DFT results

Q: What does r2SCAN+rVV10 give for NdOCl [P4/nmm]?
A: The density is 5.90 g/cm³ and the energy above competing phases is -205 meV/atom.